Calculated properties

SrHfO3 (Cmcm), +1% biaxial strain in the (001) plane by DFT-LDA → computed bandgap energy 3.88 eV; vs experiment: unstrained SrHfO3 (cubic perovskite, Pm-3m): band gap 6.1 eV
Ga2PSb (Pmc21) by HSE → computed bandgap energy 0.85 eV
Hf4Nb4AlIn (Cmmm, orthorhombic) by r²SCAN → computed bandgap energy 0.00 eV
In6GaP3As4 (R3m, rhombohedral) by HSE → computed bandgap energy 0.67 eV
HgCd4Se2Te3 (R3m) by HISS → computed bandgap energy 1.07 eV
BaSiSe3 (C2/m, monoclinic) by revM11 → computed bandgap energy 7.82 eV
Zn4S2SeTe (Pm, monoclinic), +0.8% strain applied along the [100] axis by HSE → computed bandgap energy 1.93 eV
ordered Sn0.875Ge0.125 (Cm, monoclinic), at 6 gigapascals by HSE → computed bandgap energy 0.00 eV
MgCd3S2Se2 (R3m, rhombohedral), at 6 gigapascals by HISS → computed bandgap energy 2.37 eV
SrCu2O3 (Cmmm, orthorhombic) by vdW-DF3-opt1 → computed bandgap energy 0.00 eV
Zr2AuGa (I4/mmm, tetragonal) by HSE → computed bandgap energy 0.00 eV
Mg5SSeTe3 (R3m, rhombohedral), +1.6% strain applied along the [0001] axis by SCAN → computed bandgap energy 2.13 eV